DFT results

O at an interstitial site in amorphous In-Zn oxide (In:Zn = 2:1 at. ratio), at a site where it rests at charge 0 as a peroxide ion, with O bonded to Zn at 1.96 Å, In at 2.20 Å, In at 2.56 Å, and O bonded to Zn at 2.03 Å, In at 2.23 Å, Fermi level at the conduction band minimum, against ½O2; DFT-r2SCAN (remark: a learned potential made the glass; not checked against measurements, and a related check on crystals missed; one site in one model); E^f (q = 0): 0.48 eV; E^f (q = -2): -0.06 eV
O_i in a-In-Ga-Zn-O (In:Ga:Zn = 4:1:1), site geometry at q = 0: peroxide, O(1)–Zn 2.04 Å, O(1)–In 2.20, 2.46 Å, O(2)–In 2.10, 2.35 Å, E_F = E_C, ½O2 reference; DFT-HSE06 (remark: a learned potential made the glass; not checked against measurements, and a related check on crystals missed; one site in one model); E^f (q = 0): 1.06 eV; E^f (q = -2): -0.43 eV
near-interfacial V_O in an amorphous ZrO2/Al2O3 bilayer, both layers amorphous, d = 1.8 Å into a-ZrO2 from interface 1, 4 Zr nearest neighbors, E_F − E_V(a-ZrO2) = 0, O2-molecule chemical potential; DFT-HSE06 (remark: one site in one model; not checked against measurements); defect formation energy E_f for q = +1: 1.07 eV; defect formation energy E_f for q = 0: 5.62 eV
interstitial F in amorphous In-Zn oxide (In:Zn = 1:2), at a site where it rests at charge -1 as a fluoride ion, with F bonded to In at 2.19 Å, In at 2.34 Å, Fermi level at the conduction band minimum, against ½F2; DD-PBE0 (remark: a learned potential made the glass; not checked against measurements; one site in one model); E^f (q = -1): -3.60 eV
SiCl2F adsorbed on Si-terminated ZrSi2(021) (axes c < a < b); rev-vdW-DF2 (remark: this method missed its lab check); formation energy (gas-phase reference states: HF, SiH4, HCl, H2): -3.90 eV
BNB/Ru(10-15); r²SCAN+rVV10//rev-vdW-DF2 (remark: the same calculation in rev-vdW-DF2 missed its lab check); formation energy relative to BH3(g), NH3(g) and H2(g): -4.14 eV
CFO/Ir(111); rev-vdW-DF2 (remark: this method missed its lab check); formation energy (gas-phase reference states: H2O, CH4, HF, H2): 1.47 eV
Ni(CH3NC(CH3)NCH2) adsorbed on Ni-terminated δ-Ni2Si(100) (axes b < a < c); optB88-vdW//rev-vdW-DF2 (remark: the same calculation in rev-vdW-DF2 missed its lab check); formation energy referenced to solid Ni and gas-phase CH4, NH3 and H2: 3.35 eV
Ir(C2H4)2Cp adsorbed on Si-terminated IrSi(011) (axes b < a < c); optB88-vdW//rev-vdW-DF2 (remark: the same calculation in rev-vdW-DF2 missed its lab check; an adsorbed state has a lower form, perhaps behind a barrier); formation energy (against Ir(C2H4)2Cp(g)): -1.20 eV; formation energy with Ir(s), CH4(g) and H2(g) as reference states: 9.55 eV
F on O's site in amorphous InGaZnO4 of low density (5.24 g/cm³), at an O site originally bonded to Ga at 1.82 Å, In at 2.15 Å, In at 2.19 Å, Fermi level at the conduction band minimum, against ½F2 and ½O2; DFT-HSE06 (remark: a learned potential made the glass; not checked against measurements; one site in one model; includes a lasting rearrangement of the glass); E^f (q = -1): 0.37 eV
CH3C(O)CHCCH–ScSi(010) adsorption system (scandium/silicon surface termination, Miller indices in the c < a < b setting); r²SCAN+rVV10//rev-vdW-DF2 (remark: the same calculation in rev-vdW-DF2 missed its lab check; the program warned about an electronic state); formation energy relative to CH4(g), H2O(g) and H2(g): 4.57 eV
substitutional N at the O site in a-InGaZnO with In:Ga:Zn = 1:1:2, fourfold O site in the pristine host with Ga at 1.83 Å and Zn at 1.95, 1.97 and 2.05 Å, E_F = E_C, ½N2 and ½O2 as references; DFT-r2SCAN (remark: a learned potential made the glass; not checked against measurements, and a related check on crystals missed; one site in one model; the holes would rather be in the valence band); E^f (q = +1): 6.28 eV
Mo(N(CH3)2) adsorbed on Mo(110) precovered with 10.7 O per nm², lateral cell area: 1.12 nm²; optB88-vdW//rev-vdW-DF2 (remark: the same calculation in rev-vdW-DF2 missed its lab check on clean surfaces; the layer rearranges into a higher form than its reference, and a lower one may exist; the layer has a lower arrangement that the search missed); formation energy referenced to solid Mo and gas-phase CH4, NH3 and H2: 1.97 eV; coverage-induced change in adsorption energy from the clean surface (positive if weaker): 0.34 eV
C2/Ni(111); optB88-vdW//rev-vdW-DF2 (remark: the same calculation in rev-vdW-DF2 missed its lab check); E_form using CH4 gas and H2 gas as references: 3.64 eV
CH2C(CH)OH/Pt(111); optB88-vdW//rev-vdW-DF2 (remark: the same calculation in rev-vdW-DF2 missed its lab check); formation energy relative to CH4(g), H2O(g) and H2(g): 2.76 eV
N(CH3)2/C54-TiSi2(111) (Si-terminated, Si precoverage 8.8 nm⁻²), lateral cell area: 1.36 nm²; optB88-vdW//rev-vdW-DF2 (remark: the same calculation in rev-vdW-DF2 missed its lab check on clean surfaces); formation energy relative to CH4(g), NH3(g) and H2(g): 1.02 eV; coverage-induced change in adsorption energy from the clean surface (positive if weaker): 0.11 eV
O_i in a-In-Ga-Zn-O (In:Ga:Zn = 2:1:3), at a site where it rests at charge 0 as a peroxide ion, with O bonded to Zn at 1.99 Å, Zn at 2.01 Å, Zn at 2.41 Å, and O bonded to Zn at 2.05 Å, Zn at 2.18 Å, In at 2.27 Å, Fermi level at the conduction band minimum, against ½O2; DFT-HSE06 (remark: a learned potential made the glass; not checked against measurements, and a related check on crystals missed; one site in one model; includes a lasting rearrangement of the glass); E^f (q = 0): 0.87 eV; E^f (q = -2): -0.19 eV
N on O's site in amorphous In-Ga-Zn oxide (In:Ga:Zn = 2:1:1), at an O site originally bonded to Ga at 1.86 Å, Ga at 1.88 Å, Zn at 2.10 Å, In at 2.14 Å, Fermi level at the conduction band minimum, against ½N2 and ½O2; DD-PBE0 (remark: a learned potential made the glass; not checked against measurements, and a related check on crystals missed; one site in one model); E^f (q = +1): 5.90 eV; E^f (q = -1): 3.24 eV
CHCHC surface species on a RuAl(100) slab with aluminum termination; rev-vdW-DF2 (remark: this method missed its lab check); E_form using CH4 gas and H2 gas as references: 4.24 eV
CHCHCH surface species on a NiSi2(111) slab with silicon termination; r²SCAN+rVV10//rev-vdW-DF2 (remark: the same calculation in rev-vdW-DF2 missed its lab check); E_form using CH4 gas and H2 gas as references: 3.60 eV
peroxo defect of charge +2 arising from hole self-trapping in noncrystalline Ga-Zn oxide (Ga:Zn molar ratio 5:1), localized within a few Å of an O site at the valence band maximum, originally coordinated by two Ga (1.83, 1.84 Å) and one Zn (2.01 Å), Fermi level at the CBM, referenced to the pristine film; DD-PBE0 (remark: a learned potential made the glass; not checked against measurements, and a related check on crystals missed; one site in one model); E^f (q = +2): 6.48 eV
NH2NH on Rh(111) with 3.0 preadsorbed CH2CHCH2 per nm², lateral cell area: 1.01 nm²; optB88-vdW//rev-vdW-DF2 (remark: the same calculation in rev-vdW-DF2 missed its lab check on clean surfaces); E_form using NH3 gas and H2 gas as references: 0.94 eV; coverage-induced change in adsorption energy from the clean surface (positive if weaker): 0.47 eV
N2 interstitial in amorphous In-Zn oxide with a cation ratio of In:Zn = 1:3, site: beside a void, form at q = 0: N2 molecule, metal bonds: none on either N, E_C − E_F = 0 eV, reference: N2(g); DFT-HSE06 (remark: a learned potential made the glass; not checked against measurements; without dispersion; one site in one model); E^f (q = 0): 1.99 eV
atomic H adsorbed on N-terminated ε-TaN(10-11); optB88-vdW//rev-vdW-DF2 (remark: the same calculation in rev-vdW-DF2 missed its lab check); formation energy referenced to gas-phase H2: -0.95 eV
Ti(N(CH3)2)Cp adsorbed on Al-terminated Al3Ti(110); r²SCAN+rVV10//rev-vdW-DF2 (remark: the same calculation in rev-vdW-DF2 missed its lab check); formation energy referenced to solid Ti and gas-phase CH4, NH3 and H2: 5.49 eV
O-O dimer formed by self-trapped holes (peroxide, defect charge +2) in an amorphous oxide with cation ratio In:Ga:Zn = 3:2:1, on atoms within a few Å of an O site at the top of the valence band, originally bonded to Ga at 1.80 Å, Zn at 2.03 Å, In at 2.11 Å, Fermi level at the conduction band minimum, against the perfect film; DFT-r2SCAN (remark: a learned potential made the glass; not checked against measurements, and a related check on crystals missed; one site in one model; the holes would rather be in the valence band); E^f (q = +2): 2.99 eV
SiCl3 adsorbate on the Co/Si-terminated CoSi2(110) facet; optB88-vdW//rev-vdW-DF2 (remark: the same calculation in rev-vdW-DF2 missed its lab check); formation energy relative to HCl(g), SiH4(g) and H2(g): -3.54 eV
SiHI adsorbed on Si-terminated NbSi2(10-12); r²SCAN+rVV10//rev-vdW-DF2 (remark: the same calculation in rev-vdW-DF2 missed its lab check); formation energy relative to SiH4(g), HI(g) and H2(g): -1.78 eV
SiBr2Cl adsorbed on Si-terminated t-MoSi2(112); RPBE//rev-vdW-DF2 (remark: the same calculation in rev-vdW-DF2 missed its lab check); formation energy (gas-phase reference states: HCl, SiH4, HBr, H2): -2.60 eV
an interstitial O2 molecule in amorphous In-Zn oxide (In:Zn = 1:1), at a site beside a void where it rests at charge 0 as a triplet O2 molecule, with O bonded to no metal, and O bonded to no metal, Fermi level at the conduction band minimum, against O2 gas; HISS (remark: a learned potential made the glass; not checked against measurements, and a related check on crystals missed; without dispersion; one site in one model); E^f (q = 0): 0.90 eV; E^f (q = -1): -0.01 eV; E^f (q = -2): -0.34 eV
Hf(NH3)Br3 adsorbate on the Hf/N-terminated HfN(100) facet; optB88-vdW//rev-vdW-DF2 (remark: the same calculation in rev-vdW-DF2 missed its lab check; the program warned about an electronic state); formation energy referenced to solid Hf and gas-phase HBr, NH3 and H2: -8.33 eV
SiH2OH* on mixed Ru/Si-terminated RuSi(110) (CsCl structure); optB88-vdW//rev-vdW-DF2 (remark: the same calculation in rev-vdW-DF2 missed its lab check); formation energy relative to H2O(g), SiH4(g) and H2(g): -2.06 eV